formula	symmetry	theory	hyperbolic spectral bandwidth Δ(ħω) [eV]	average interband contribution to Im(ε) in the 800–2500 nm range
Ho5Tl3	I4/mcm, #140	DFT-r2SCAN	0.00	38